Calculated properties

Crystal & Space group & System & Functional & Lowest optical phonon at the zone centre (negative if imaginary) [cm⁻¹] \\
\hline
monoclinic CdTlGaSe$_{2}$Te$_{2}$ & #5 & - & DFT-PBEsol & 41.23 \\
Cu2CdSnTe4 & I-42m & +2.25% uniaxial strain along [100], other dimensions held & PET-MAD-S 1.6 (machine-learned potential) & 46.49 \\
tetragonal Al$_{2}$GeSe & #122 & - & SevenNet-0 (machine-learned potential) & 76.95 \\
cubic ordered Ni$_{2}$Sn$_{0.5}$Si$_{0.5}$O$_{4}$ & #216 & at a pressure of 4 GPa & hybrid DFT (HSE06) & 153.4 \\